First-principles data

Q: What does r²SCAN give for tetragonal Mg3Al (I4/mmm)?
A: The density of states at the Fermi energy is 0.38 per eV per atom.

Q: What does r²SCAN give for tetragonal LaAg2Au2 (I4/mmm)?
A: The density of states at the Fermi energy is 0.39 per eV per atom.

Task: estimate the r²SCAN result for hexagonal Ti6CoP2 (P-62m).
Answer: density of states at the Fermi energy 0.61 per eV per atom

Q: What does r²SCAN give for tetragonal CeMg2Ag4 (I4/mmm)?
A: The density of states at the Fermi energy is 0.57 per eV per atom.

Q: What does r²SCAN give for hexagonal CeCu2Al3 (P6/mmm)?
A: The density of states at the Fermi energy is 0.40 per eV per atom.

Q: What does r2SCAN+rVV10 give for monoclinic Cs3ThPu2Se6 (C2/m)?
A: The density of states at the Fermi energy is 0.75 per eV per atom.

Task: estimate the r2SCAN+U result for orthorhombic Ba2MoO4 (Immm).
Answer: density of states at the Fermi energy 0.11 per eV per atom

Task: estimate the r²SCAN result for monoclinic La8RuGe2 (C2/m).
Answer: density of states at the Fermi energy 0.92 per eV per atom

Task: estimate the r2SCAN+rVV10 result for monoclinic Rb4HgBr7 (C2/m).
Answer: density of states at the Fermi energy 0.047 per eV per atom

Q: What does r²SCAN give for monoclinic Ni4Ir3Zn (C2/m)?
A: The density of states at the Fermi energy is 0.88 per eV per atom.

Q: What does r2SCAN+rVV10 give for rhombohedral Ba2RhCu2 (R-3m)?
A: The density of states at the Fermi energy is 0.72 per eV per atom.

Task: estimate the r²SCAN result for Np3(SH)S5 (Cmc21).
Answer: density of states at the Fermi energy 0.40 per eV per atom